DFT results

ZnMgO2 (P3m1)
functional: revPBE+D3(BJ)
energy relative to the Pmn21 structure: -2.60 meV/atom

MnCdTe2 (I-42d)
functional: r2SCAN meta-GGA
remark: not the ground state; doubtful: it includes the strain energy of another functional's geometry
energy relative to the Pmn21 structure: -6.05 meV/atom

CuAu-ordered GaAlN2 (P-4m2)
functional: GGA-PBE
energy relative to the Pmn21 structure: 8.42 meV/atom

TiVO4 (I-4m2), started as Imm2
functional: DFT-LDA
remark: doubtful: it includes the strain energy of another functional's geometry
energy relative to the Pmn21 structure: -89.91 meV/atom

HGaO2 (Pa-3)
functional: DFT-LDA
remark: doubtful: it includes the strain energy of another functional's geometry
energy relative to the Pmn21 structure: 70.89 meV/atom

CuPt-ordered GaAlAs2
functional: GGA-PBE
remark: doubtful: it includes the strain energy of another functional's geometry
energy relative to the Pmn21 structure: -9.69 meV/atom